Calculated properties

Calculations on the etch step *GaF + *NH + HF(g) + H2O(g) → *GaF-F + *NH-H + H2O(g) (HF splitting its H-F bond over GaF and NH, with H2O as the proton's relay) on GaN(10-10) with all outermost Ga and N atoms singly capped by F and H respectively (simulation cell of 0.99 nm²) with HSE06-D3(BJ)//r²SCAN+rVV10 (remark: not checked against measurements; a higher saddle may lie on the way; the saddle covers only a later part of the step; the saddle covers only part of the step) yield an activation energy of the reverse reaction starting from the adsorbed products of 0.45 eV.